## GeY₂S₄ (space group I4̄m2)
MACE-MPA-0 (machine-learned potential) results
remark: without LO-TO splitting
highest optical phonon frequency at Γ: 255 cm⁻¹

## MoP (space group P6̄m2)
PBEsol results
mean density of states in a window of roughly ±0.2 eV centred on E_F: 0.392 states/eV per atom
mean Fermi velocity ⟨v_F⟩: 6.198 10⁵ m/s
direction-averaged Drude plasma frequency: 5.521 eV
ω_p (basal plane): 5.223 eV
Drude ħω_p (c-axis component): 6.075 eV
ρ × λ (directional average): 11.02 10⁻¹⁶ Ω m²

## In₇NP₃As₃ (space group Imm2)
SevenNet-l3i5+D3(BJ) (machine-learned potential) results
formation energy: -0.10 eV/atom

## Pb₂TiSnO₆ (space group Pmm2), (010) in-plane biaxial strain of +1.5%, no out-of-plane cell relaxation
PBE results
mean nearest-neighbour distance: 2.070 Å
distance from oxygen to the closest atom in its first coordination shell: 1.749 Å
maximum first-shell O–neighbour separation r_max: 2.306 Å

## HfTaTi2Si4 (space group Pmmm), at 3 GPa
PBEsol results
maximum first-shell Ta–neighbour separation r_max: 2.847 Å
ΔV/V_0: -1.993 %

## Pt₃S₃Te₂Se, two-dimensional structure, biaxially strained in plane by +2%
PET-OMAD-S (machine-learned potential) results
strain-induced change in total energy: 6.828 meV/atom
mean in-plane stress (σ_xx + σ_yy)/2 (negative in compression): 1.335 N/m

## ordered Sn₀.₁₂₅Si₀.₈₇₅ (space group Amm2), under 1.5 GPa
PBEsol results
volume per atom: 21.3 Å³ per atom

## Nb₃VC₃Si (space group P3m1), uniaxial [11̄00] strain of -1%
r2SCAN results
computed energy gap: 0.00 eV

## FePtNi₂ (space group P6̄m2)
PBE results
total magnetic moment per atom: 1.07 μB per atom

## ordered AlSb₀.₅As₀.₅ (space group P4̄m2)
PET-OMat-S (machine-learned potential) results
formation energy: -0.28 eV/atom

## SnO (space group Pmn2₁), (010) in-plane biaxial strain of -3%, no out-of-plane cell relaxation
r2SCAN+rVV10 results
mean nearest-neighbour distance: 2.118 Å
distance from tin to the closest atom in its first coordination shell: 2.118 Å
maximum first-shell Sn–neighbour separation r_max: 2.125 Å

## VMnB₂ (space group Amm2)
PBEsol results
mean density of states in a window of roughly ±0.2 eV centred on E_F: 0.693 states/eV per atom
mean Fermi velocity ⟨v_F⟩: 2.681 10⁵ m/s
spin polarisation in the vicinity of the Fermi level: 34.52 %
maximum spin magnetic moment on a single atom: 1.267 μB

## ordered In₀.₅Ga₀.₅P₀.₇₅Sb₀.₂₅ (space group Amm2)
PBE results
remark: doubtful: it includes the strain energy of another functional's geometry
formation energy: -0.21 eV/atom

## SnSi4C5 (space group P3m1)
PBEsol results
electron effective mass: 0.36 mₑ

## ZrPtS2Se2, sheet
PBEsol results
remark: doubtful
E_vac − E_VBM: 5.82 eV

## SnSi₂Ge₃ (space group Imm2)
MACE-MPA-0 (machine-learned potential) results
volume per atom: 23.8 Å³ per atom